Task: estimate the optB88-vdW//rev-vdW-DF2 result for the reaction Mo(PhEt)* → Mo(cyclo[C(CHCH3)CHCHCHCHCH])* + H* on Mo(110) (PhEt: ethylbenzene) (remark: this method puts whole depositions too far uphill).
Answer: ΔEr (each adsorbed species calculated separately) -0.40 eV